Computed values

* amorphous Al2O3 with 7.2 OH groups/nm², C atom (bonded to 2 H, O and C; one of 4 alike) of intact adsorbed Si(OEt)4, surface coverage 0.45 nm⁻²: PBEsol ΔSCF on r²SCAN+rVV10 geometries (remark: not checked against measurements; one small patch, and a learned potential made the glass; the surface is metastable, as it has a lower form) ΔEB(C 1s) relative to gas-phase tetraethyl orthosilicate (C bonded to 2 H, O and C) 0.02 eV